Simulation summary

At the DFT (r2SCAN) level, HfZrCN (P4/mmm) shows an elastic Debye temperature θD of 630.3 K.
At the RPBE level, FeNiO2 (C2/m) (-1% uniaxial strain parallel to [010]) shows a net magnetization of 0.00 μ_B/atom.
At the DFT (PBEsol) level, MnFe2Co (Pmmm) shows a density of electronic states g(E) within roughly 0.2 eV on either side of the Fermi level of 0.972 states/eV per atom, an average vF of 2.517 10⁵ m/s, an electron spin polarization in an energy window around EF of 53.01 % and a maximum spin magnetic moment on a single atom of 2.496 μ_B.
At the r2SCAN+D4 level, Mg6N2PSb (P4/mmm) shows an atomic volume of 15.2 Å³/atom.